Calculations on the etch step (*O)2HfF2 + HCl(g) → (*O)HfClF2···*OH (HCl adding across the Hf-O back bond; once the site has reacted with 1 HF; Hf in place of the reacting Si atom; the site also has a dative bond to *OH) on α-cristobalite SiO2 cut along the (101) plane and hydroxylated to 4.9 Q³ Si–OH groups per nm² (simulation box with 1.63 nm² in-plane area) with r²SCAN+rVV10 (remark: charges from the smooth valence density) yield a total Bader charge of the atoms that came from the gas (at the transition state) of -0.04 e and a total Bader charge of the atoms that came from the gas (with the products adsorbed) of 0.01 e.